First-principles data

Pd_Si at the 60° perfect dislocation in Si (silicon) (space group Fd3̄m) (Burgers vector 1/2⟨110⟩, line along ⟨110⟩, glide plane (111), core structure: glide set, with a 5/7 ring and its core atoms paired along the line, one defect per 15.4 Å of line) was studied in r2SCAN, where its nearest-neighbor distance of Pd at the dislocation core, charge state 0 equals 2.33 Å, its Loewdin partial charge of the palladium atom at the dislocation core, for overall defect charge 0 equals 0.36 e, its lowest-energy site to core center distance (q = 0) equals 2.6 Å and its excess Voronoi volume of its most stable site in the clean dislocation core, for charge state 0 equals -0.3 %.